We ran r2SCAN on indium dibromide [Pnna, #52] and found that its volume is 36.4 Å³/atom.
We ran LDA on FeNiSe$_{4}$(010) surface [P2$_{1}$/c, #14] (film thickness 11.6 Å) and found that its work function is 4.81 eV.